Simulation summary

Within PBE+D3, the (001) face of cubic rubidium tetrahydroborate in F4̄3m, cubic (17.4 Å thick film) is found to have an E_vac − E_CBM of 0.90 eV.
Within r2SCAN, a (010) film of TiAl₂ (~12 Å thick) is found to have a density of electronic states g(E) within roughly 0.2 eV on either side of the Fermi level of 0.427 states/eV per atom.
Within PBE+D3(BJ), trigonal ordered In₀.₅Ga₀.₅Se₀.₇₅Te₀.₂₅ in P3m1, trigonal is found to have a lattice parameter along the a axis of 3.982 Å and a c-axis lattice parameter of 16.42 Å.
Ag substituting for Sn in rock-salt SnSe in Fm-3m (1 in 16) was studied in PET-OMat-S (machine-learned potential), where its ΔE_sub equals 0.63 eV.
Ti2IrNiGe2 in Pmn21 was studied in PBE, where its density of electronic states g(E) within roughly 0.4 eV on either side of the Fermi level equals 0.668 states/eV per atom, its isotropic shear modulus μ (Hill approximation) equals 75.54 GPa and its Hill Young's modulus E_H equals 197.6 GPa.
Within PBE, a neutral V_Ta center in hexagonal ordered TaAs₀.₅P₀.₅ in P6̄m2, hexagonal (relative to the pure elements, supercell of 36 atoms) (remark: doubtful: it includes the strain energy of another functional's geometry) is found to have a formation energy E_f of 3.82 eV.
The (100) face of orthorhombic TiWO₅ in Pmn2₁, orthorhombic (7.6 Å thick film) was studied in revPBE (remark: doubtful: it includes the strain energy of another functional's geometry), where its γ_surf equals 0.35 J/m2.
Within HSE06@PBE, CuPt-ordered Ga₀.₅Al₀.₅As is found to have a computed bandgap of 1.56 eV.
The (001) surface of NaPF6 in Fm-3m (11.7 Å film) was studied in PBE, where its E_vac − E_CBM equals 2.19 eV.
A Hg_In center (site 2 of 5) in monoclinic In₅N₂As₃ in Cm, monoclinic (site fraction 1/15) was studied in LDA, where its density of electronic states g(E) within roughly 0.4 eV on either side of the Fermi level equals 0.163 states/eV per atom.
Within PBEsol, tetragonal MnAuZn₂ in P4/mmm, tetragonal is found to have a compression modulus of 137 GPa.
Within r2SCAN, cubic Co₃RuSi₈ in Pm3̄m, cubic (remark: doubtful: it includes the strain energy of another functional's geometry) is found to have an enthalpy of formation of -0.35 eV atom⁻¹.
Within PBE, hexagonal TlBi₂ in P6/mmm, hexagonal is found to have a density of electronic states g(E) within roughly 0.2 eV on either side of the Fermi level of 0.492 states/eV per atom and a mean Fermi velocity ⟨v_F⟩ of 10.18 10⁵ m/s.
Within HSE06, the (010) face of monoclinic ordered Cd₀.₅Zn₀.₅Se in Cm, monoclinic (6.2 Å thick film) is found to have an IP of 6.39 eV.
A neutral Se_Pb center (next to 4 Se and 2 Te) in monoclinic ordered PbSn₂Se₁.₅Te₁.₅ in P2/m, monoclinic (relative to the pure elements, supercell of 24 atoms) was studied in LAK, where its formation energy E_f equals 1.96 eV.
A (110) film of Sc₂PtZn (~9 Å thick) was studied in PBEsol, where its lattice parameter along the a axis equals 4.627 Å, its cell parameter along the b axis equals 6.544 Å, its average nearest-neighbor distance equals 2.707 Å and its vertical height h between the lowest and highest atoms equals 7.165 Å.
Within PET-OMat-S (machine-learned potential), trigonal Hf₄S₅ClSe₂ in P3m1, trigonal (widely separated impurity pair) (remark: doubtful: it includes the strain energy of another functional's geometry) is found to have a pair interaction energy E_int (negative values indicate attraction) of 0.120 eV.
D022 vanadium trialuminide in I4/mmm, tetragonal was studied in r2SCAN+SOC, where its density of electronic states g(E) within roughly 0.4 eV on either side of the Fermi level equals 0.201 states/eV per atom.
Within optB88-vdW, orthorhombic ordered PtGe₀.₅Si₀.₅ in Pmn2₁, orthorhombic is found to have a density of electronic states g(E) within roughly 0.2 eV on either side of the Fermi level of 0.243 states/eV per atom.
Within PW91, inverse perovskite lithium barium fluoride is found to have a V/N of 13.2 Å³ per atom.
Within AM05, rock-salt scandium mononitride is found to have a density of electronic states g(E) within roughly 0.2 eV on either side of the Fermi level of 0.028 states/eV per atom.
Within rVV10, a neutral Be_Zn center in trigonal BeZnSe₂ in P3m1, trigonal (relative to the pure elements, supercell of 36 atoms) (remark: doubtful: it includes the strain energy of another functional's geometry) is found to have a formation energy E_f of -0.58 eV.
hexagonal HfN (hafnium mononitride) in P6₃/mmc, hexagonal was studied in PBEsol, where its density of electronic states g(E) within roughly 0.2 eV on either side of the Fermi level equals 0.256 states/eV per atom.
A Si_Ga center (next to 4 Bi) in orthorhombic Ga₅P₂Bi₃ in Imm2, orthorhombic (dopant: Si, 20%) was studied in LDA, where its density of electronic states g(E) within roughly 0.4 eV on either side of the Fermi level equals 0.272 states/eV per atom.
The (110) face of tetragonal Na₃Cu₂F₅ in I4/mmm, tetragonal (9.5 Å thick film) was studied in PBE+U+D3(BJ) (remark: doubtful: it includes the strain energy of another functional's geometry), where its γ_surf equals 0.59 J/m2.
Within PBE+D3(BJ), P substituting for Te (next to 3 Bi and 3 S) in BiSbSTe2 in R3m (under +1% of biaxial strain in the (0001) plane, 1 in 14) is found to have a lattice parameter along the a axis of 4.239 Å.
Within WC, Pb substituting for Bi in monoclinic BiVO4 in C2/c (1 in 4) is found to have a computed widest gap in the density of states around E_F of 1.754 eV and a computed E_gap (HOMO-LUMO) of 0.000 eV.
Within PBE, the (110) surface of Fe2RuPb in Fm-3m (4.3 Å film) is found to have a total magnetic moment per atom of 1.50 μ_B/atom.
Within LDA, a N_C center (site 4 of 4) in trigonal ordered Sn₀.₂₅Si₁.₂₅Ge₀.₅C in P3m1, trigonal (site fraction 1/12) is found to have a density of electronic states g(E) within roughly 0.4 eV on either side of the Fermi level of 0.190 states/eV per atom.
A sheet of rhombohedral BiSbSeTe₂ in R3m, rhombohedral (number of layers: 1) was studied in PBE0@PBE (remark: doubtful), where its IP equals 5.56 eV.
monoclinic MgCd₄ZnSe₃S₃ in Pm, monoclinic was studied in LDA, where its V/N equals 24.3 Å³ per atom.
Within PBEsol, trigonal ordered Hg₀.₅Zn₀.₅S in P3m1, trigonal is found to have a single-crystal elastic constant C13 of 48.40 GPa, a single-crystal elastic constant C33 of 128.1 GPa, a single-crystal elastic constant C44 of 19.91 GPa, a VRH Poisson's ratio of 0.349, a polycrystalline longitudinal elastic wave velocity v_l of 3.945 km s⁻¹ and a S-wave velocity of the polycrystalline material of 1.901 km s⁻¹.